Computed values

Crystal, Functional, Remark, Total thermal conductivity at 100 K [W/m·K], Total thermal conductivity at 150 K [W/m·K], Total thermal conductivity at 200 K [W/m·K], Total thermal conductivity at 250 K [W/m·K], Total thermal conductivity at 400 K [W/m·K], Total thermal conductivity at 500 K [W/m·K]
"amorphous titanium-tantalum-nickel (59 at.% Ti, 33 at.% Ta and 8 at.% Ni)", DFT (r2SCAN), a learned potential made the glass; some cells are partly ordered; this method failed its lab check, 1.91, 2.71, 3.49, 4.25, 6.58, 8.17